Calculated properties

[N12] Nb₃CN₂ in P-62m, hexagonal, (10-10) surface plane, 17.8-Å-thick slab (remark: doubtful: it includes the strain energy of another functional's geometry): specific surface energy = 2.78 J m⁻²
[DFT-r2SCAN] ScSbTe in Pnma, (010) surface, 6.1 Å film: specific surface energy = 0.75 J m⁻²
[HSEsol+SOC] Ti₄IrRh in P4/mmm, tetragonal, (101) surface plane, 11.6-Å-thick slab (remark: doubtful: it includes the strain energy of another functional's geometry): specific surface energy = 2.82 J m⁻²
[DFT-PBEsol] Ta2MoFe in Fm-3m, (110) surface, 8.8 Å film: specific surface energy = 3.00 J m⁻²
[WC] MgRuIrGe in F-43m, (110) surface, 6.4 Å film (remark: doubtful: it includes the strain energy of another functional's geometry): specific surface energy = 1.79 J m⁻²
[MACE-MPA-0 (machine-learned potential)] Hf₄Ru₅Sn in P4/mmm, tetragonal, (101) surface plane, 9.5-Å-thick slab: specific surface energy = 2.45 J m⁻²
[MACE-MPA-0 (machine-learned potential)] Sr₂MgRhO₆ in I4/m, tetragonal, (100) surface plane, 5.5-Å-thick slab (remark: not the ground state): specific surface energy = 1.00 J m⁻²
[DFT-r2SCAN] CsCl-type LaTl, (110) surface plane, 13.9-Å-thick slab: specific surface energy = 0.79 J m⁻²
[DFT-r2SCAN] Ba₂PtGa in R3m, rhombohedral, (11-20) surface plane, 6.7-Å-thick slab: specific surface energy = 0.53 J m⁻²
[AM05] dimagnesium tricarbide (Mg₂C₃) in Pnnm, orthorhombic, (001) surface plane, 3.7-Å-thick slab (remark: doubtful: it includes the strain energy of another functional's geometry): specific surface energy = 1.06 J m⁻²
[DFT (LDA)] CoTe2 in C2/m, (110) surface, 10.0 Å film: specific surface energy = 0.97 J m⁻²
[MACE-MPA-0 (machine-learned potential)] Rh₂In₂Sn in P4/mbm, tetragonal, (100) surface plane, 7.1-Å-thick slab: specific surface energy = 0.80 J m⁻²